Simulation summary

- Y5Au2Bi (space group I4/mcm, tetragonal): r2SCAN+rVV10 shear modulus G 27 GPa, Young's modulus 71 GPa